* InAlSb2 in P-4m2: DFT (r2SCAN) volume 32 Å³ per atom
* ordered KCl0.5Br0.5 in P4/mmm, at 4.5 GPa: SCAN volume 28 Å³ per atom